DFT results

H_i defect in amorphous In-Ga oxide, cation ratio In:Ga = 1:5, 180-atom sample no. 6 / HISS + transition-state theory with r²SCAN prefactors (remark: a learned potential made the glass; the activation energy is too high, to judge by measurements) / log10 D (cm²/s) at 100 °C, q = +1 -22.0 / log10 D (cm²/s) at 200 °C, q = +1 -17.5 / log10 D (cm²/s) at 300 °C, q = +1 -14.6 / log10 D (cm²/s) at 400 °C, q = +1 -12.6
interstitial H in amorphous In-Ga-Zn oxide (In:Ga:Zn = 3:1:2), 168-atom sample no. 5 / HSE06 (relaxed in HSE06) + transition-state theory with r²SCAN prefactors (remark: a learned potential made the glass; the activation energy is too high, to judge by measurements; the highest saddle's energy is only estimated) / log10 D (cm²/s) at 100 °C, q = +1 -16.6 / log10 D (cm²/s) at 200 °C, q = +1 -13.4 / log10 D (cm²/s) at 300 °C, q = +1 -11.3 / log10 D (cm²/s) at 400 °C, q = +1 -9.8
H at an interstitial site in low-density amorphous InGaZnO4, ρ = 4.75 g cm⁻³, mean over samples / HSE06 (relaxed in HSE06) + transition-state theory with r²SCAN prefactors (remark: a learned potential made the glass; the activation energy is too high, to judge by measurements) / lg(D / cm² s⁻¹) at 100 °C, Fermi level at EC, with trapping at charge -1 -21.8 / lg(D / cm² s⁻¹) at 200 °C, Fermi level at EC, with trapping at charge -1 -17.5 / lg(D / cm² s⁻¹) at 300 °C, Fermi level at EC, with trapping at charge -1 -14.7 / lg(D / cm² s⁻¹) at 400 °C, Fermi level at EC, with trapping at charge -1 -12.8
an O vacancy in amorphous In-Zn oxide (In:Zn = 1:5), 150-atom sample no. 5 / HISS + transition-state theory with r²SCAN prefactors (remark: a learned potential made the glass; not checked against measurements; the highest saddle's energy is only estimated) / log10 D (cm²/s) at 100 °C, q = +2 -21.2 / log10 D (cm²/s) at 200 °C, q = +2 -16.9 / log10 D (cm²/s) at 300 °C, q = +2 -14.1 / log10 D (cm²/s) at 400 °C, q = +2 -12.1
V_O in a-In-Ga-O (In:Ga = 1:2), 180-atom sample no. 6 / DD-PBE0 + transition-state theory with r²SCAN prefactors (remark: a learned potential made the glass; not checked against measurements; corrected for the glass's own relaxation) / lg(D / cm² s⁻¹) at 100 °C, Fermi level at EC, with trapping at charge 0 -32.1 / lg(D / cm² s⁻¹) at 200 °C, Fermi level at EC, with trapping at charge 0 -25.4 / lg(D / cm² s⁻¹) at 300 °C, Fermi level at EC, with trapping at charge 0 -21.0 / lg(D / cm² s⁻¹) at 400 °C, Fermi level at EC, with trapping at charge 0 -17.9
V_O in a-Ga-Zn-O (Ga:Zn = 5:1), mean over samples / HSE06 (relaxed in HSE06) + transition-state theory with r²SCAN prefactors (remark: a learned potential made the glass; not checked against measurements) / log10 D (cm²/s) at 100 °C, q = +2 -23.3 / log10 D (cm²/s) at 200 °C, q = +2 -18.7 / log10 D (cm²/s) at 300 °C, q = +2 -15.6 / log10 D (cm²/s) at 400 °C, q = +2 -13.5
interstitial H in amorphous Ga-Zn oxide (Ga:Zn = 1:1), 162-atom sample no. 6 / DD-PBE0 + transition-state theory with r²SCAN prefactors (remark: a learned potential made the glass; the activation energy is too high, to judge by measurements) / log10 D (cm²/s) at 100 °C, q = +1 -18.4 / log10 D (cm²/s) at 200 °C, q = +1 -14.9 / log10 D (cm²/s) at 300 °C, q = +1 -12.7 / log10 D (cm²/s) at 400 °C, q = +1 -11.1
interstitial H in amorphous Ga-Zn oxide (Ga:Zn = 2:1), mean over samples / HSE06 + transition-state theory with r²SCAN prefactors (remark: a learned potential made the glass; the activation energy is too high, to judge by measurements) / lg(D / cm² s⁻¹) at 100 °C, Fermi level at EC, with trapping at charge -1 -19.0 / lg(D / cm² s⁻¹) at 200 °C, Fermi level at EC, with trapping at charge -1 -15.2 / lg(D / cm² s⁻¹) at 300 °C, Fermi level at EC, with trapping at charge -1 -12.8 / lg(D / cm² s⁻¹) at 400 °C, Fermi level at EC, with trapping at charge -1 -11.1
hydrogen interstitial in a-Ga2O3, 180-atom sample no. 8 / HISS + transition-state theory with r²SCAN prefactors (remark: a learned potential made the glass; the activation energy is too high, to judge by measurements; the highest saddle's energy is only estimated) / lg(D / cm² s⁻¹) at 100 °C, Fermi level at EC, with trapping at charge -1 -27.0 / lg(D / cm² s⁻¹) at 200 °C, Fermi level at EC, with trapping at charge -1 -21.7 / lg(D / cm² s⁻¹) at 300 °C, Fermi level at EC, with trapping at charge -1 -18.2 / lg(D / cm² s⁻¹) at 400 °C, Fermi level at EC, with trapping at charge -1 -15.7
interstitial H in amorphous In-Zn oxide (In:Zn = 1:1), 162-atom sample no. 3 / DD-PBE0 + transition-state theory with r²SCAN prefactors (remark: a learned potential made the glass; the activation energy is too high, to judge by measurements) / log10 D (cm²/s) at 100 °C, q = +1 -15.4 / log10 D (cm²/s) at 200 °C, q = +1 -12.4 / log10 D (cm²/s) at 300 °C, q = +1 -10.5 / log10 D (cm²/s) at 400 °C, q = +1 -9.1
an O vacancy in amorphous In-Ga-Zn oxide (In:Ga:Zn = 2:1:2), 161-atom sample no. 3 / r²SCAN + transition-state theory (remark: a learned potential made the glass; not checked against measurements) / lg(D / cm² s⁻¹) at 100 °C, Fermi level at EC, with trapping at charge 0 -19.9 / lg(D / cm² s⁻¹) at 200 °C, Fermi level at EC, with trapping at charge 0 -16.2 / lg(D / cm² s⁻¹) at 300 °C, Fermi level at EC, with trapping at charge 0 -13.7 / lg(D / cm² s⁻¹) at 400 °C, Fermi level at EC, with trapping at charge 0 -12.1
interstitial H in amorphous In-Ga-Zn oxide (In:Ga:Zn = 1:3:2), 168-atom sample no. 5 / HSE06 + transition-state theory with r²SCAN prefactors (remark: a learned potential made the glass; the activation energy is too high, to judge by measurements) / log10 D (cm²/s) at 100 °C, q = +1 -20.7 / log10 D (cm²/s) at 200 °C, q = +1 -16.5 / log10 D (cm²/s) at 300 °C, q = +1 -13.9 / log10 D (cm²/s) at 400 °C, q = +1 -12.0
H_i defect in amorphous In-Zn oxide, cation ratio In:Zn = 2:1, 168-atom sample no. 1 / HSE06 (relaxed in HSE06) + transition-state theory with r²SCAN prefactors (remark: a learned potential made the glass; the activation energy is too high, to judge by measurements; the highest saddle's energy is only estimated) / log10 D (cm²/s) at 100 °C, q = +1 -17.3 / log10 D (cm²/s) at 200 °C, q = +1 -13.7 / log10 D (cm²/s) at 300 °C, q = +1 -11.5 / log10 D (cm²/s) at 400 °C, q = +1 -9.9
an O vacancy in amorphous In-Ga-Zn oxide (In:Ga:Zn = 10:1:1), 177-atom sample no. 5 / DD-PBE0 + transition-state theory with r²SCAN prefactors (remark: a learned potential made the glass; not checked against measurements) / log10 D (cm²/s) at 100 °C, q = +2 -18.8 / log10 D (cm²/s) at 200 °C, q = +2 -15.5 / log10 D (cm²/s) at 300 °C, q = +2 -13.3 / log10 D (cm²/s) at 400 °C, q = +2 -11.8
V_O in a-In-Zn-O (In:Zn = 1:3), 153-atom sample no. 1 / r²SCAN + transition-state theory (remark: a learned potential made the glass; not checked against measurements) / lg(D / cm² s⁻¹) at 100 °C, Fermi level at EC, with trapping at charge 0 -12.7 / lg(D / cm² s⁻¹) at 200 °C, Fermi level at EC, with trapping at charge 0 -10.4 / lg(D / cm² s⁻¹) at 300 °C, Fermi level at EC, with trapping at charge 0 -9.0 / lg(D / cm² s⁻¹) at 400 °C, Fermi level at EC, with trapping at charge 0 -8.1
oxygen vacancy in amorphous indium–gallium–zinc oxide (In:Ga:Zn atomic ratio 2:1:1), 171-atom sample no. 4 / r²SCAN + transition-state theory (remark: a learned potential made the glass; not checked against measurements; corrected for the glass's own relaxation) / log10 D (cm²/s) at 100 °C, q = +2 -17.0 / log10 D (cm²/s) at 200 °C, q = +2 -13.8 / log10 D (cm²/s) at 300 °C, q = +2 -11.8 / log10 D (cm²/s) at 400 °C, q = +2 -10.3
V_O in a-Ga-Zn-O (Ga:Zn = 1:5), 150-atom sample no. 3 / DD-PBE0 + transition-state theory with r²SCAN prefactors (remark: a learned potential made the glass; not checked against measurements) / lg(D / cm² s⁻¹) at 100 °C, Fermi level at EC, with trapping at charge 0 -45.0 / lg(D / cm² s⁻¹) at 200 °C, Fermi level at EC, with trapping at charge 0 -35.9 / lg(D / cm² s⁻¹) at 300 °C, Fermi level at EC, with trapping at charge 0 -30.0 / lg(D / cm² s⁻¹) at 400 °C, Fermi level at EC, with trapping at charge 0 -25.8
an O vacancy in amorphous In-Ga-Zn oxide (In:Ga:Zn = 1:1:2), 162-atom sample no. 5 / HSE06 (relaxed in HSE06) + transition-state theory with r²SCAN prefactors (remark: a learned potential made the glass; not checked against measurements) / lg(D / cm² s⁻¹) at 100 °C, Fermi level at EC, with trapping at charge 0 -22.6 / lg(D / cm² s⁻¹) at 200 °C, Fermi level at EC, with trapping at charge 0 -17.8 / lg(D / cm² s⁻¹) at 300 °C, Fermi level at EC, with trapping at charge 0 -14.6 / lg(D / cm² s⁻¹) at 400 °C, Fermi level at EC, with trapping at charge 0 -12.4
H_i defect in amorphous In-Ga oxide, cation ratio In:Ga = 2:1, 180-atom sample no. 3 / HSE06 + transition-state theory with r²SCAN prefactors (remark: a learned potential made the glass; the activation energy is too high, to judge by measurements) / log10 D (cm²/s) at 100 °C, q = +1 -20.6 / log10 D (cm²/s) at 200 °C, q = +1 -16.5 / log10 D (cm²/s) at 300 °C, q = +1 -13.8 / log10 D (cm²/s) at 400 °C, q = +1 -11.8
oxygen vacancy in amorphous indium–gallium–zinc oxide (In:Ga:Zn atomic ratio 1:4:1), 174-atom sample no. 1 / HSE06 (relaxed in HSE06) + transition-state theory with r²SCAN prefactors (remark: a learned potential made the glass; not checked against measurements; corrected for the glass's own relaxation; a lower path may be missing) / lg(D / cm² s⁻¹) at 100 °C, Fermi level at EC, with trapping at charge 0 -33.2 / lg(D / cm² s⁻¹) at 200 °C, Fermi level at EC, with trapping at charge 0 -26.8 / lg(D / cm² s⁻¹) at 300 °C, Fermi level at EC, with trapping at charge 0 -22.7 / lg(D / cm² s⁻¹) at 400 °C, Fermi level at EC, with trapping at charge 0 -19.7
H interstitial in amorphous In-Ga-Zn-O (In:Ga:Zn = 1:2:1), 171-atom sample no. 5 / HSE06 (relaxed in HSE06) + transition-state theory with r²SCAN prefactors (remark: a learned potential made the glass; the activation energy is too high, to judge by measurements; the highest saddle's energy is only estimated) / lg(D / cm² s⁻¹) at 100 °C, Fermi level at EC, with trapping at charge -1 -16.8 / lg(D / cm² s⁻¹) at 200 °C, Fermi level at EC, with trapping at charge -1 -13.6 / lg(D / cm² s⁻¹) at 300 °C, Fermi level at EC, with trapping at charge -1 -11.5 / lg(D / cm² s⁻¹) at 400 °C, Fermi level at EC, with trapping at charge -1 -10.1
H_i defect in amorphous In-Zn oxide, cation ratio In:Zn = 1:2, 156-atom sample no. 2 / HSE06 (relaxed in HSE06) + transition-state theory with r²SCAN prefactors (remark: a learned potential made the glass; the activation energy is too high, to judge by measurements; corrected for the glass's own relaxation) / log10 D (cm²/s) at 100 °C, q = +1 -19.2 / log10 D (cm²/s) at 200 °C, q = +1 -15.4 / log10 D (cm²/s) at 300 °C, q = +1 -13.0 / log10 D (cm²/s) at 400 °C, q = +1 -11.3
interstitial H in amorphous In-Ga-Zn oxide (In:Ga:Zn = 3:2:1), 174-atom sample no. 7 / HSE06 (relaxed in HSE06) + transition-state theory with r²SCAN prefactors (remark: a learned potential made the glass; the activation energy is too high, to judge by measurements) / log10 D (cm²/s) at 100 °C, q = +1 -19.2 / log10 D (cm²/s) at 200 °C, q = +1 -15.3 / log10 D (cm²/s) at 300 °C, q = +1 -12.7 / log10 D (cm²/s) at 400 °C, q = +1 -11.0
oxygen vacancy in amorphous indium–gallium–zinc oxide (In:Ga:Zn atomic ratio 4:1:1), 174-atom sample no. 5 / DD-PBE0 + transition-state theory with r²SCAN prefactors (remark: a learned potential made the glass; not checked against measurements; the highest saddle's energy is only estimated; a lower path may be missing) / log10 D (cm²/s) at 100 °C, q = +2 -22.4 / log10 D (cm²/s) at 200 °C, q = +2 -17.7 / log10 D (cm²/s) at 300 °C, q = +2 -14.6 / log10 D (cm²/s) at 400 °C, q = +2 -12.5